Simulation summary

* YInGa4Al2N8 [Pm]: GGA-PBEsol cell parameter a 5.700 Å, cell parameter along the b axis 3.267 Å, unit cell dimension c 10.62 Å, mass density 5.447 g/cm^3, mean nearest-neighbour (NN) spacing 1.944 Å, β (conventional cell) 90.24 °
* body-centered cubic Co: GGA-PBEsol mass density 9.291 g/cm^3, mean nearest-neighbour (NN) spacing 2.392 Å, cell parameter a 2.762 Å, mean distance between the cobalt site and the 8 closest atoms 2.392 Å [expt.: a = 2.827 Å (bcc); Co (α): density 8.9 g/cm³ (293 K)]